Computed values

DFT-r2SCAN gives an In atom (bonded to 6 O; 3.39 Å from the defect) at an O vacancy (charge +2; the missing O was bonded to 4 In; nearest metals In at 2.4 Å, Ga at 2.4 Å, In at 2.6 Å, In at 2.7 Å and In at 2.7 Å) in amorphous oxide with a metal composition of In:Ga:Zn = 3:1:1 (remark: such values missed their lab check, which had only other elements; a learned potential made the glass; the structure isn't a minimum in HSE06) a quadrupole coupling C_Q of ¹¹⁵In of 175 MHz and a field-gradient asymmetry η of 0.79. LAK on r²SCAN geometries gives an In atom (bonded to 6 O; 2.59 Å from the defect) at interstitial H (charge +1; as a hydroxyl; nearest metals Zn at 2.3 Å, In at 2.6 Å, In at 2.7 Å, In at 2.7 Å and Zn at 3.0 Å) in amorphous oxide with a metal composition of In:Ga:Zn = 5:1:3 (remark: such values missed their lab check, which had only other elements; a learned potential made the glass) a quadrupole coupling C_Q of ¹¹⁵In of 73 MHz. LAK on r²SCAN geometries predicts that an In atom (bonded to 5 O; 3.55 Å from the defect) at interstitial H (charge +1; as a hydroxyl; nearest metals In at 2.6 Å, In at 2.6 Å, In at 2.7 Å, In at 2.8 Å and Zn at 3.5 Å) in amorphous oxide with a metal composition of In:Ga:Zn = 5:1:6 (remark: such values missed their lab check, which had only other elements; a learned potential made the glass; includes a lasting rearrangement of the glass) has a quadrupole coupling C_Q of ¹¹⁵In of 226 MHz. LAK on r²SCAN geometries predicts that an In atom (bonded to 5 O; to 6 O without the defect; 2.29 Å from the defect) at an O vacancy (charge 0; the missing O was bonded to 3 In; nearest metals In at 1.8 Å, In at 2.3 Å, In at 2.3 Å, Ga at 3.6 Å and Zn at 3.6 Å) in amorphous InGaZnO4 of low density (5.53 g/cm³) (remark: such values missed their lab check, which had only other elements; a learned potential made the glass) has a quadrupole coupling C_Q of ¹¹⁵In of 165 MHz. LAK on r²SCAN geometries predicts that an In atom (bonded to 5 O; 3.75 Å from the defect) at an O vacancy (charge +2; the missing O was bonded to 2 In and 2 Zn; nearest metals Zn at 2.1 Å, In at 2.3 Å, In at 2.5 Å, Zn at 3.0 Å and Zn at 3.1 Å) in amorphous ternary oxide containing indium and zinc in a mole ratio of 1 to 1 (remark: such values missed their lab check, which had only other elements; a learned potential made the glass) has a quadrupole coupling C_Q of ¹¹⁵In of -99 MHz. HSE06 on r²SCAN geometries predicts that an In atom (with a share of the trapped electrons; neighbours O at 2.08, 2.16 and 2.20 Å; nearest metal Zn at 2.57 Å; 4.0 Å from the defect) at interstitial H (charge -1; as a hydroxyl; nearest metals Zn at 2.2 Å, Zn at 2.3 Å, Zn at 2.4 Å, Zn at 2.6 Å and In at 2.8 Å) in amorphous In-Zn oxide (In:Zn = 1:3) (remark: such values missed their lab check, which had only other elements; a learned potential made the glass; it may ionize in a larger cell; metals trap two of the electrons, and in HSE06 such forms are almost never as stable as charge +1) has a quadrupole coupling C_Q of ¹¹⁵In of -419 MHz and a field-gradient asymmetry η of 0.60. DFT-r2SCAN gives an In atom (bonded to 5 O; 2.62 Å from the defect) at interstitial H (charge +1; as a hydroxyl; nearest metals Zn at 2.5 Å, In at 2.6 Å, Ga at 2.6 Å, In at 3.3 Å and Ga at 3.4 Å) in amorphous oxide with a metal composition of In:Ga:Zn = 4:2:3 (remark: such values missed their lab check, which had only other elements; a learned potential made the glass; includes a lasting rearrangement of the glass) a quadrupole coupling C_Q of ¹¹⁵In of 213 MHz and a field-gradient asymmetry η of 0.60. DFT-r2SCAN predicts that an In atom (bonded to 6 O; 3.92 Å from the defect) at an O vacancy holding one H (charge +1; as H on metal; the missing O was bonded to 4 In; nearest metals In at 1.9 Å, In at 2.2 Å, In at 2.3 Å, In at 2.5 Å and In at 3.7 Å) in In₂O₃ with an amorphous structure (remark: such values missed their lab check, which had only other elements; a learned potential made the glass) has a quadrupole coupling C_Q of ¹¹⁵In of -136 MHz and a field-gradient asymmetry η of 0.53. LAK on r²SCAN geometries predicts that an In atom (bonded to 6 O; 3.89 Å from the defect) at interstitial H (charge -1; as H on metal; nearest metals In at 1.8 Å, In at 1.9 Å, Ga at 2.7 Å, Ga at 3.2 Å and In at 3.4 Å) in amorphous oxide with a metal composition of In:Ga:Zn = 2:2:1 (remark: such values missed their lab check, which had only other elements; a learned potential made the glass; usually not the lowest form at this charge; the sign means little, as η is near 1) has a quadrupole coupling C_Q of ¹¹⁵In of 151 MHz. HSE06 on r²SCAN geometries predicts that an In atom (with a share of the trapped electrons; neighbours O at 2.07, 2.13, 2.18 and 2.37 Å; nearest metal In at 2.88 Å; 2.19 Å from the defect) at an O vacancy holding one H (charge -1; as H on metal; the missing O was bonded to 4 In; nearest metals In at 2.0 Å, In at 2.1 Å, In at 2.2 Å, In at 2.8 Å and Ga at 3.3 Å) in amorphous ternary oxide containing indium and gallium in a mole ratio of 1 to 2 (remark: such values missed their lab check, which had only other elements; a learned potential made the glass; metals trap two of the electrons, and in HSE06 such forms are almost never as stable as charge +1; the sign means little, as η is near 1) has a quadrupole coupling C_Q of ¹¹⁵In of -263 MHz and a field-gradient asymmetry η of 0.99. LAK on r²SCAN geometries gives an In atom (neighbours O at 2.09, 2.12, 2.14 and 2.20 Å; H at 1.85 Å; nearest metal Zn at 2.97 Å; 1.85 Å from the defect) at an O vacancy holding one H (charge +1; as H on metal; the missing O was bonded to 1 In, 1 Ga and 2 Zn; nearest metals Zn at 1.6 Å, In at 2.0 Å, Ga at 2.5 Å, Zn at 3.1 Å and Zn at 3.3 Å) in amorphous oxide with a metal composition of In:Ga:Zn = 1:1:2 (remark: such values missed their lab check, which had only other elements; a learned potential made the glass; includes a lasting rearrangement of the glass) a quadrupole coupling C_Q of ¹¹⁵In of 147 MHz and a field-gradient asymmetry η of 0.61. DFT-r2SCAN gives an In atom (bonded to 5 O; 3.59 Å from the defect) at an O vacancy (charge +2; the missing O was bonded to 2 In and 1 Ga; nearest metals In at 2.0 Å, In at 2.2 Å, Ga at 2.3 Å, In at 3.6 Å and Zn at 3.8 Å) in amorphous In-Ga-Zn oxide (In:Ga:Zn = 10:1:1) (remark: such values missed their lab check, which had only other elements; a learned potential made the glass; includes a lasting rearrangement of the glass) a quadrupole coupling C_Q of ¹¹⁵In of -121 MHz and a field-gradient asymmetry η of 0.62. DFT-r2SCAN predicts that an In atom (bonded to 5 O; 3.41 Å from the defect) at interstitial H (charge +1; as a hydroxyl; nearest metals In at 2.5 Å, Zn at 2.7 Å, In at 2.8 Å, Ga at 2.9 Å and In at 3.1 Å) in amorphous oxide with a metal composition of In:Ga:Zn = 2:1:2 (remark: such values missed their lab check, which had only other elements; a learned potential made the glass) has a quadrupole coupling C_Q of ¹¹⁵In of 181 MHz and a field-gradient asymmetry η of 0.57. HSE06 on r²SCAN geometries predicts that an In atom (bonded to 5 O and 1 H; to 5 O without the defect; 1.96 Å from the defect) at an O vacancy holding one H (charge +1; as H on metal; the missing O was bonded to 3 In and 1 Ga; nearest metals In at 2.0 Å, Ga at 2.0 Å, In at 2.7 Å, In at 3.3 Å and Ga at 3.6 Å) in amorphous oxide with a metal composition of In:Ga:Zn = 2:1:1 (remark: such values missed their lab check, which had only other elements; a learned potential made the glass) has a quadrupole coupling C_Q of ¹¹⁵In of -229 MHz. HSE06 on r²SCAN geometries gives an In atom (bonded to 5 O; 3.86 Å from the defect) at interstitial H (charge +1; as a hydroxyl; nearest metals In at 2.6 Å, Zn at 2.6 Å, In at 2.7 Å, In at 3.1 Å and In at 3.2 Å) in amorphous In-Zn oxide (In:Zn = 2:1) (remark: such values missed their lab check, which had only other elements; a learned potential made the glass; includes a lasting rearrangement of the glass) a quadrupole coupling C_Q of ¹¹⁵In of 411 MHz. LAK on r²SCAN geometries predicts that an In atom (bonded to 5 O at 2.10 to 2.22 Å) in amorphous oxide with a metal composition of In:Ga:Zn = 4:1:1 (defect-free, quenched sample 4) (remark: such values missed their lab check, which had only other elements; a learned potential made the glass) has a quadrupole coupling C_Q of ¹¹⁵In of 327 MHz. HSE06 on r²SCAN geometries predicts that an In atom (bonded to 5 O at 2.09 to 2.21 Å) in amorphous oxide with a metal composition of In:Ga:Zn = 2:3:1 (defect-free, quenched sample 1) (remark: such values missed their lab check, which had only other elements; a learned potential made the glass) has a quadrupole coupling C_Q of ¹¹⁵In of 339 MHz. DFT-r2SCAN predicts that an In atom (bonded to 6 O at 2.10 to 2.60 Å) in amorphous ternary oxide containing indium and gallium in a mole ratio of 3 to 1 (defect-free, quenched sample 2) (remark: such values missed their lab check, which had only other elements; a learned potential made the glass) has a quadrupole coupling C_Q of ¹¹⁵In of 229 MHz and a field-gradient asymmetry η of 0.51. HSE06 on r²SCAN geometries gives an In atom (bonded to 5 O; to 4 O without the defect; 3.79 Å from the defect) at interstitial H (charge -1; as H on metal; nearest metals Zn at 1.6 Å, Zn at 1.9 Å, Zn at 2.8 Å, Zn at 3.0 Å and In at 3.1 Å) in amorphous oxide with a metal composition of In:Ga:Zn = 2:1:3 (remark: such values missed their lab check, which had only other elements; a learned potential made the glass; the structure isn't a minimum in HSE06; usually not the lowest form at this charge) a quadrupole coupling C_Q of ¹¹⁵In of 150 MHz. HSE06 on r²SCAN geometries predicts that an In atom (neighbours O at 2.03, 2.17, 2.26 and 2.32 Å; H at 1.76 Å; nearest metal Zn at 3.38 Å; 1.76 Å from the defect) at an O vacancy holding one H (charge -1; as H on metal; the missing O was bonded to 2 In, 1 Ga and 1 Zn; nearest metals In at 2.0 Å, Zn at 2.0 Å, Ga at 2.5 Å, In at 2.6 Å and Zn at 3.1 Å) in amorphous oxide with a metal composition of In:Ga:Zn = 1:3:6 (remark: such values missed their lab check, which had only other elements; a learned potential made the glass; the structure isn't a minimum in HSE06; metals trap two of the electrons, and in HSE06 such forms are almost never as stable as charge +1; includes a lasting rearrangement of the glass) has a quadrupole coupling C_Q of ¹¹⁵In of -435 MHz and a field-gradient asymmetry η of 0.37. LAK on r²SCAN geometries gives an In atom (bonded to 6 O at 2.05 to 2.59 Å) in amorphous In-Ga oxide (In:Ga = 2:1) (defect-free, quenched sample 2) (remark: such values missed their lab check, which had only other elements; a learned potential made the glass) a quadrupole coupling C_Q of ¹¹⁵In of -192 MHz. r²SCAN with semicore states gives an In atom (bonded to 6 O at 2.11 to 2.33 Å) in amorphous oxide with a metal composition of In:Ga:Zn = 3:1:2 (defect-free, quenched sample 7) (remark: such values missed their lab check, which had only other elements; a learned potential made the glass) a quadrupole coupling C_Q of ¹¹⁵In of -68 MHz.